Calculated properties

crystal & system & functional & remark & quadrupole coupling eQVzz/h of ¹⁷O [MHz] & net spin on the atom (in its Voronoi cell) [electrons] \\
\hline
monoclinic HfO2 & substitutional Al impurity at the Hf site adjacent to a substitutional Y impurity at the Hf site, charge -1, spin 1/2, about C1 symmetry, nucleus: O with 3 Hf at 2.10 to 2.15 Å and 1 O at 2.17 Å, 2.17 Å from the atom with the most spin & r2SCAN on HSE06 geometries & this charge is never the stable one & -5.86 & 0.425 \\